Computed values

| Crystal | Space group | Case | Functional | Time at which the potential energy reaches its maximum [fs] | Displacement of the primary knock-on atom from its lattice site at maximum potential energy [Å] | Minimum Al–Al distance reached in the cell [Å] | Closest approach between any aluminum atom and any antimony atom in the cell [Å] | Minimum Sb–Sb distance reached in the cell [Å] |
|---|---|---|---|---|---|---|---|---|
| AlSb | F4̄3m | knocked-on aluminum atom, bonded to 4 Sb, 144-atom cell at 0 K, kicked about 3° off [111], 3° from pointing at a bonded neighbour, on a line that passes 0.1 Å from the Sb atom 2.7 Å ahead, one trajectory after a recoil of 13.1 eV | r²SCAN molecular dynamics | 13.9 | 1.03 | 2.47 | 1.71 | 2.94 |